an O vacancy near the interface of monoclinic ZrO2(001) on amorphous SiO2, 2.6 Å into the monoclinic ZrO2 from interface 2, at a site bonded to 4 Zr by r²SCAN (remark: one site in one model; shallow levels aren't counted) -> stable charge with the Fermi level at the VBM of monoclinic ZrO2 2 e, stable charge with the Fermi level at the CBM of monoclinic ZrO2 0.00 e